DFT-r2SCAN predicts that Mn10Sn3Ge3 in P-62m has an enthalpy of formation of -0.03 eV/atom.
DFT-r2SCAN predicts that Ca5Sn3O in I4/mcm (remark: the magnetic order is undecided) has a highest magnetic moment on any atom of 0.07 μ_B, a saturation magnetization of 0.02 T, a Fermi-level spin polarization magnitude of 28 % and an energy by which FM order is favored over the best competing order of 2 meV per magnetic atom.